{"compound": "Sr-La-Pt-Zn compound Sr3La2Pt4Zn2", "space_group": "P-3m1, no. 164", "method": "r²SCAN+rVV10", "volume per atom [Å³ per atom]": 26.9}
{"compound": "Ca5GeBr12", "space_group": "C2/m", "method": "r²SCAN+rVV10", "volume per atom [Å³ per atom]": 31.7}
{"compound": "C6H8Cl8N4Pt", "space_group": "Pnnm, no. 58", "method": "r²SCAN+rVV10", "volume per atom [Å³ per atom]": 14.6}
{"compound": "Np3ZrP4 (neptunium zirconium phosphide)", "space_group": "Cmmm, no. 65", "method": "r2SCAN", "volume per atom [Å³ per atom]": 22.3}
{"compound": "Sr7CaCo3Fe5O24", "space_group": "Cm, no. 8", "method": "r²SCAN+U", "volume per atom [Å³ per atom]": 11.3}
{"compound": "Ba8In2P", "space_group": "C2/m", "method": "r2SCAN", "volume per atom [Å³ per atom]": 53.7}
{"compound": "Rb3Bi2ScS6 (rubidium bismuth scandium sulfide)", "space_group": "C2/m, no. 12", "method": "r²SCAN+rVV10", "volume per atom [Å³ per atom]": 26.9}
{"compound": "Cr5Fe3", "space_group": "Cmmm", "method": "r2SCAN", "volume per atom [Å³ per atom]": 12.6}
{"compound": "CuTeF6", "space_group": "P-1, no. 2", "method": "r²SCAN+U", "volume per atom [Å³ per atom]": 14.2}
{"compound": "BiInAl2Se6 (bismuth indium aluminum selenide)", "space_group": "C2/c, no. 15", "method": "r²SCAN+rVV10", "volume per atom [Å³ per atom]": 26.3}
{"compound": "Rb2KPaSe4 (rubidium potassium protactinium selenide)", "space_group": "P2/m, no. 10", "method": "r²SCAN+rVV10", "volume per atom [Å³ per atom]": 33.4}
{"compound": "Ca-Pt-Cu compound Ca2Pt2Cu", "space_group": "C2/c, no. 15", "method": "r2SCAN", "volume per atom [Å³ per atom]": 20.4}